With r2SCAN+rVV10, we obtain for SnTe (P63mc) a magnetic moment of 0.0 μ_B/atom.

Calculations on BiSc$_{3}$S$_{6}$ (Ia-3) with hybrid DFT (HSE06) yield a magnetic moment of 0.0 μ_B/atom.

With DFT (r2SCAN), we obtain for Cs$_{2}$Cu$_{3}$Se$_{4}$ (Fmmm) a magnetic moment of 0.0 μ_B/atom.

With r2SCAN+rVV10, we obtain for tetragonal InTe (I4/mcm) a magnetic moment of 0.0 μ_B/atom.

With DFT (r2SCAN), we obtain for TiMoAl$_{2}$Si$_{2}$ (Pmma) a magnetic moment of 0.0 μ_B/atom.

With r2SCAN+rVV10, we obtain for CaLa$_{3}$Ga$_{4}$ (Pmmn) a magnetic moment of 0.0 μ_B/atom.

Calculations on K$_{2}$HgCd$_{2}$Te$_{4}$ (C2/c) with r2SCAN+rVV10 yield a magnetic moment of 0.0 μ_B/atom.

With DFT (r2SCAN), we obtain for Zn$_{3}$N$_{2}$ (C2/m) a magnetic moment of 0.0 μ_B/atom.

With HSEsol, we obtain for Ag$_{16}$Mg$_{7}$PdSi$_{8}$Se$_{32}$ (Cm) a magnetic moment of 0.0 μ_B/atom.

With r2SCAN+rVV10, we obtain for Sc$_{3}$RuBr$_{4}$ (P2$_{1}$/m) a magnetic moment of 0.0 μ_B/atom.

With DFT (r2SCAN), we obtain for PbZn(BO$_{3}$)$_{2}$ (P2$_{1}$/c) a magnetic moment of 0.0 μ_B/atom.

Calculations on Ge7PoO16 (P2) with hybrid DFT (HSE06) yield a magnetic moment of 0.0 μ_B/atom.